Calculated properties

clean Ge(100)-p(2×2) surface with asymmetric dimers, C atom (in CO; bonded to O, and to Ge of the surface) of reacted W(CO)6 (split into C5O5W (on Ge) and CO (on Ge)), coverage 0.78 per nm² / r2SCAN on r2SCAN+rVV10 geometries (remark: other products may be lower) / ground-state q_Bader(C) 0.92 e
Si(100)-(2×1), with one H on each dimer atom, C atom (in C5H5; bonded to H and 2 C; one of 4 alike) of the adsorbed product of the step Si-H* + CoCp2 → Si-C5H5* + CoH(C5H5), coverage 0.85 per nm² / r2SCAN on r2SCAN+rVV10 geometries (remark: the product may have lower forms) / ground-state q_Bader(C) -0.13 e / Bader charge of C with the core hole (hole charge included) -1.23 e / increase in the adsorbate's Bader electron population with the core hole (an overestimate of the charge transfer) 0.22 / spread of the C 1s initial-state shifts across like atoms (highest minus lowest) 0.15 eV